An O atom (bonded to 1 Ga and 3 Zn; 3.20 Å from the defect) at interstitial H (charge -1; as a hydroxyl; nearest metals Zn at 2.4 Å, Zn at 2.4 Å, Zn at 2.7 Å, Zn at 2.9 Å and Ga at 3.3 Å) in amorphous gallium zinc oxide with an atomic Ga:Zn ratio of 1:2 was studied in LAK on r²SCAN geometries (remark: such values missed their lab check; a learned potential made the glass; metals trap two of the electrons, and in HSE06 such forms are almost never as stable as charge +1; includes a lasting rearrangement of the glass), where its ¹⁷O C_Q equals 2.80 MHz.

A Br interstitial defect (Brᵢ) in orthorhombic iridium monosilicide (space group #62) (alternative low-energy Br site with 4 Ir + 5 Si neighbours, host Si/Ir atoms pushed off their lattice sites, 1.07 Å from the closest ideal Ir site) was studied in DFT (r2SCAN) (remark: not checked against measurements; the lowest interstitial has a host atom off its site, which may take a high barrier to reach; the small cell strains the interstitial, raising its energy), where its ΔE without ZPE vs. the lowest-energy r2SCAN site (Br next to 6 Ir and 3 Si, host Si off-lattice) equals 0.06 eV.

Within PBEsol on HSE06 geometries, C on Si's site next to interstitial Na in α-quartz SiO2 (space group P3221) (charge 0, spin 1/2, about C1 symmetry, nucleus: Si with 4 O at 1.61 to 1.62 Å, 2.9 Å from the atom with the most spin) is found to have an atomic spin population (Voronoi partitioning) of 0.023 electrons.

The etch step (*Si)2(*SiBr)SiBr + HF(g) → (*Si)2SiBrF + *SiHBr (HF breaking the Si-Si dimer bond) on (2×1)-reconstructed Si(100) surface with each dimer atom capped by a single Br (1.18 nm² surface cell) was studied in transition-state theory on RPBE//r²SCAN+rVV10 (remark: r2SCAN+rVV10 missed its lab check on barriers), where its log₁₀ of the barrier-crossing rate (s⁻¹ per free site) from the gas phase at 25 °C and 1 Torr equals -35.2, its log₁₀ of the barrier-crossing rate (s⁻¹ per free site) from the gas phase at 250 °C and 1 Torr equals -18.8 and its log₁₀ of the barrier-crossing rate (s⁻¹ per free site) from the gas phase at 600 °C and 1 Torr equals -10.0.

a free-standing (001) film of 6 cation layers cut from polar orthorhombic (Pca21) ZrO2 (polar axis c, at -1.5% biaxial strain, bare, faces named by its polarization as cut) was studied in one-shot HSE06 on r²SCAN+rVV10 orbitals and geometries (remark: not checked against measurements; the film left that phase as it relaxed, and what it became depends on the search), where its surface excess energy per unit area, averaged over both sides and referenced to the equally strained crystal equals 1.220 J/m² and its relative energy (unstrained monoclinic P21/c bulk taken as zero) equals 409.5 meV per cation.

Within RPBE//r²SCAN+rVV10, the reaction O-H* + Mn(iPr-amd)2 → O-Mn(iPr-amd)* + HiPr-amd (first ligand exchange; iPr-amd = N,N'-diisopropylacetamidinato) on hydroxyl-covered α-Al₂O₃(0001) surface bearing 15.3 bridging OH groups nm⁻² (1.37 nm² surface cell) (remark: r2SCAN+rVV10 missed its lab check on barriers; crowded by its periodic images) is found to have an activation barrier relative to the adsorbed state of 0.41 eV, an ETS relative to separated reactants of 2.49 eV and a reverse activation energy from the adsorbed products of 0.11 eV.

A Ga atom (bonded to 5 O at 1.83 to 2.21 Å) in amorphous indium gallium oxide with an atomic In:Ga ratio of 1:2 (pristine, quenched model 8) was studied in HSE06 on r²SCAN geometries (remark: such values missed their lab check; a learned potential made the glass), where its ⁷¹Ga C_Q equals 19.8 MHz.

Within DFT (LDA), polar orthorhombic (Pca21) Hf0.5Zr0.5O2 with Ba on 6.25% of the cation sites and compensating vacancies on 3.12% of the O sites ((001) film at 0% biaxial strain, one quasi-random Hf15Zr15Ba2O62 cell, single domain, axis 1 the long one and 3 along the polarization as counted from fluorite) (remark: not checked against measurements) is found to have an effective d33 of a film clamped by its substrate, along the film normal of -5.45 pm/V.

Within hybrid DFT (HSE06), Cu at the Sn position (Cu_Sn) in rutile tin dioxide (charge 0, spin 3/2, about C2v symmetry, nucleus: Cu with 6 O at 1.92 to 2.08 Å, part of the defect and with the most spin) (remark: transition-metal guests' couplings missed their lab check; the ground state is unsure; much of the isotropic part may be the PAW potential's error; the orbital term is left out, and may be large) is found to have an isotropic ⁶³Cu HFCC of -202 MHz.

a Ge dangling bond (backed by three O) near the interface of GeO2 on Ge(001) (3.7 Å into the amorphous GeO2 from interface 2, total charge 0, reaction: Ge• + HF → Ge-F + H) was studied in hybrid DFT (HSE06) (remark: one path at one site in one model; not checked against measurements), where its initial-state energy, EIS, with the lone neutral dangling bond and HF in the gas phase as the energy zero equals -0.35 eV, its final-state energy on the reaction path, measured from the unreacted neutral dangling bond and isolated HF equals 0.88 eV and its E(separated products) − E(separated reactants) equals 0.81 eV.

The recoil ejection of Cu from the surface of clean Cu(111) surface after addition of 27.3 H/nm² (θ = 0° kick along the outward normal to Cu, anchored by 9 Cu-Cu and 4 Cu-H bonds, 0.98 Å below the highest atom, 0.66 nm² cell, 0 K) was studied in r²SCAN+rVV10 on r²SCAN geometries (remark: the same calculation in r2SCAN missed its lab check on differences between elements' cohesive energies), where its energy required to fully detach neutral Cu without re-optimisation of any atomic positions equals 5.07 eV.

the reaction N2O* → N2* + O* on Ir(111) precovered with 1.9 (MeCp) per nm² (1.61 nm² cell) was studied in optB88-vdW//rev-vdW-DF2 (remark: not checked against measurements), where its reaction energy at infinite separation of the adsorbed species equals -2.06 eV.

Within DFT (r2SCAN), an O atom (bonded to 1 In and 3 Zn; 3.07 Å from the defect) at interstitial H (charge -1; as a hydroxyl; nearest metals Zn at 2.6 Å, In at 2.6 Å, In at 2.9 Å, In at 2.9 Å and In at 3.0 Å) in amorphous In-Ga-Zn oxide (In:Ga:Zn = 2:1:2) (remark: such values missed their lab check; a learned potential made the glass; it may ionize in a larger cell; metals trap two of the electrons, and in HSE06 such forms are almost never as stable as charge +1) is found to have a ¹⁷O C_Q of -2.92 MHz and an electric field gradient asymmetry parameter of 0.66.

Within PBEsol on r²SCAN geometries, Pd at the Ta position (Pd_Ta) in trigonal tantalum hemicarbide (space group #164) (remark: not checked against measurements) is found to have a solution energy of Pd relative to bulk Pd and bulk Ta of 2.50 eV.

Within RPBE on rescaled r²SCAN geometries, a free-standing 1.12 nm thick (110) film of Mo3Si (space group Pm-3n) (13 atomic layers, both faces Si-terminated, 300 K, current along [1-10]) (remark: not checked against measurements) is found to have a ballistic conductance normalised to width of 6.26 G₀/nm, a specific ballistic conductance Gb/A of 0.429 ×10¹⁵ S/m², a ratio of ballistic conductance per cross-sectional area to that of the bulk of 0.561 and a bulk-normalized conductivity (CRTA, same τ as bulk) of 0.304.

ZrO₂:(Sc,Mo) in the polar Pca2₁ phase, on 12.5% and 6.25% of cation sites respectively (mechanically free, single Zr₂₆Sc₄Mo₂O₆₄ SQS, monodomain, long axis as 1, polarization as 3, sign of P taken from the fluorite reference) was studied in hybrid DFT (HSE06) (remark: not checked against measurements), where its piezoelectric coefficient e33 equals -1.97 C m⁻², its piezoelectric coefficient e31 equals -2.98 C m⁻², its piezoelectric coefficient e32 equals -2.10 C m⁻², its piezoelectric coefficient e15 equals -0.52 C m⁻² and its piezoelectric coefficient e24 equals 0.27 C m⁻².

NH₂ on pristine rutile-type GeO₂(110) (molecular adsorbate, areal density 0.93 nm⁻²) was studied in RPBE-D3//r²SCAN+rVV10 (remark: not checked against measurements; depends on the slab's thickness), where its adsorption energy E_ads (negative = exothermic) equals -1.34 eV.

Within r²SCAN on HSE06 geometries, a pair made of S at the C position and Be at the Si position (S_C–Be_Si) in 4H-silicon carbide (space group #186) (4H polytype, charge +1, spin 1/2, on the hexagonal site of Si and the quasi-cubic site of C, about C1 symmetry, nucleus: C with 4 Si at 1.88 to 1.90 Å, 2.97 Å from the atom with the most spin) (remark: in a test radical the isotropic part was over 25% off the all-electron value) is found to have a ¹³C Fermi contact term a of 15.1 MHz and a dipolar ¹³C hyperfine coupling constant T (A∥ = a_iso + 2T) of 7.77 MHz.

The recoil ejection of O from the surface of initially bare cubic TaN(100), then modified (N replaced by O: 2.6 per nm²) (kick along the outward normal to the O atom, which has 1 O-Ta bond to the surface and is outermost, 0.77 nm² cell at 0 K) was studied in RPBE on r²SCAN geometries (remark: not checked against measurements), where its energy required to fully detach neutral O without re-optimisation of any atomic positions equals 8.45 eV.

An In atom (bonded to 6 O at 2.13 to 2.37 Å) in amorphous In-Ga-Zn oxide (In:Ga:Zn = 5:1:3) (defect-free, quenched sample 6) was studied in DFT (r2SCAN) (remark: such values missed their lab check, which had only other elements; a learned potential made the glass; the sign means little, as η is near 1), where its indium-115 quadrupolar coupling C_Q equals 97 MHz and its electric field gradient asymmetry parameter equals 0.91.

Within HSE06 on r²SCAN geometries, an O atom (bonded to 2 In, 1 Ga and 1 Zn; 3.95 Å from the defect) at an O vacancy (charge 0; the missing O was bonded to 2 In and 1 Ga; nearest metals In at 1.6 Å, Ga at 1.7 Å, In at 2.2 Å, In at 3.1 Å and Zn at 3.5 Å) in a-InGaZnO (In:Ga:Zn = 3:1:1) (remark: such values missed their lab check; a learned potential made the glass; the sign means little, as η is near 1) is found to have a ¹⁷O C_Q of 2.18 MHz.

Within DFT (r2SCAN), a free-standing 0.65 nm thick (0001) film of Os (space group P63/mmc) (3 atomic layers, with 7.7 H atoms/nm² adsorbed in an ordered layer on the top face, 300 K, current along [11-20], by projection on atomic spheres) is found to have a relative contribution of adsorbed hydrogen to the ballistic conductance of 0.5 %, a G_layer/G_total (ballistic, layer 1 from the top) of 39.0 %, a G_layer/G_total (ballistic, layer 2 from the top) of 23.8 % and a G_layer/G_total (ballistic, layer 3 from the top) of 36.7 %.

Within LAK on r²SCAN geometries, a Zn atom (bonded to 4 O; 3.76 Å from the defect) at an O vacancy (charge 0; the missing O was bonded to 2 In and 2 Zn; nearest metals In at 1.5 Å, Zn at 1.8 Å, Zn at 2.2 Å, Ga at 3.0 Å and In at 3.1 Å) in amorphous In-Ga-Zn oxide (In:Ga:Zn = 1:1:4) (remark: such values missed their lab check; a learned potential made the glass) is found to have a ⁶⁷Zn quadrupolar coupling constant C_Q of 19.9 MHz.

A pair made of Fe at the Ga position and Be at the Ga position (Fe_Ga–Be_Ga) in beta-gallium oxide (space group #12) (charge 0, at a 6-fold site of Ga and a 4-fold site of Ga, C1 symmetry, local vibrational mode: the 2nd highest of 2) was studied in HSE06 at r²SCAN's lattice (remark: its lab check passed, but had no case like this; may lie within the host's longitudinal optical band), where its ω_harm equals 852 cm-1.

A pair made of an In monovacancy and Mg at the In position (V_In–Mg_In) in bixbyite indium oxide (first In site 6-coordinate by O, mean 2.18 Å, second In site 6-coordinate by O, mean 2.19 Å, spin-only moments 3 μB (charge +1) and 2 μB (charge 0)) was studied in HISS (remark: the same atoms are lower as another defect; the host also self-traps holes; from an extrapolated curve; such barriers missed their lab check, and real ones can be far lower), where its classical activation energy for hole capture at charge 0, from the CC diagram equals 0.00 eV.

the reaction Pt(acac)2(g) + 3/2 SiH(CH3)3(g) → Pt(s) + 3/2 SiH3OC(CH3)(CHC(CH3)(O))(g) + 1/2 CH3C(CH2)OH(g) + 5/2 C2H4(g) + 1/2 HCHO(g) (acac: acetylacetonate) was studied in ωB97M-V with measured sublimation enthalpies (remark: this method missed its lab check), where its heat of reaction at 298 K (ΔH) equals 2.44 eV.

Within harmonic transition-state theory on optB88-vdW//rev-vdW-DF2, the formation of HCO* and OH* from HCOOH* on ruthenium (0001) precovered with CH₂CHCHCH₂ at an areal density of 2.0 × 10¹⁴ cm⁻² (surface cell area 1.02 nm²) (remark: the same calculation in rev-vdW-DF2 missed its lab check on clean surfaces' barriers) is found to have a decadic logarithm of the forward rate coefficient in s⁻¹ at 200 °C of 8.9, a decadic logarithm of the forward rate coefficient in s⁻¹ at 300 °C of 9.5 and a decadic logarithm of the forward rate coefficient in s⁻¹ at 400 °C of 10.0.

K at the Si position (K_Si) in orthorhombic rhodium silicide (space group #62) (Δμi ≤ 0 and vacancy E_f ≥ 0 as the only bounds on the rich limits, no limits from other compounds) was studied in PBEsol on r²SCAN geometries (remark: not checked against measurements), where its dissolution energy of K from bulk K (Rh-rich) equals 4.04 eV and its dissolution energy of K from bulk K (Si-rich) equals 5.81 eV.

Within PBEsol at r²SCAN's lattice, a pair made of O at the F position and O at the F position (O_F–O_F) in α-calcium fluoride (charge +1, D2h symmetry, local vibrational mode: the 2nd highest of 2) (remark: may lie within the host's longitudinal optical band) is found to have an ω_harm of 441 cm-1.

Within r²SCAN+rVV10, polar orthorhombic (Pca21) ZrO2 with Sc on 12.5% of the cation sites and compensating vacancies on 3.12% of the O sites ((001) film at -2% biaxial strain, one quasi-random Zr28Sc4O62 cell, single domain, axis 1 the long one and 3 along the polarization as counted from fluorite) (remark: not checked against measurements; the polar phase is strongly distorted) is found to have a second-order elastic constant C44 of 62 GPa, a second-order elastic constant C55 of 55 GPa and a second-order elastic constant C66 of 98 GPa.

CCCHCHCC* → CHCHCC* + C2* on Si/Ti-terminated Ti₅Si₃(0001) was studied in harmonic transition-state theory on r²SCAN+rVV10//rev-vdW-DF2 (remark: the same calculation in rev-vdW-DF2 missed its lab check on barriers; run without spin, with rev-vdW-DF2's change with spin added; the program warned about an electronic state), where its decadic logarithm of the forward rate coefficient in s⁻¹ at 200 °C equals 1.1, its decadic logarithm of the forward rate coefficient in s⁻¹ at 300 °C equals 3.2 and its decadic logarithm of the forward rate coefficient in s⁻¹ at 400 °C equals 4.7.

C at the Si position (C_Si) in β-silicon nitride (M_tot = 1 μ_B at q = -1, M_tot = 0 μ_B at q = -2) was studied in r²SCAN + one-dimensional multiphonon theory with HSE06 coupling (remark: one charge is never the lowest (negative U); such values missed their lab check badly, and real capture can be far faster), where its electron-capture cross section of the -1 charge state at 300 K, direct multiphonon process equals 1.2e-16 cm².